Calculated properties

InGaZnO4 with an amorphous structure, O atom (bonded to 2 In, 1 Ga and 1 Zn; 2.95 Å from the defect) at an O vacancy (charge 0; the missing O was bonded to 2 In and 2 Ga; nearest metals In at 1.6 Å, Ga at 2.0 Å, Ga at 2.4 Å, In at 2.6 Å and Zn at 2.9 Å) by r2SCAN (remark: not checked against measurements; a learned potential made the glass; with the core hole its sign may differ) -> initial-state ΔBE(O 1s) vs. the O mean in the defect-free film 0.02 eV, O 1s binding energy shift in the initial-state approximation, relative to the same atom without the defect 0.21 eV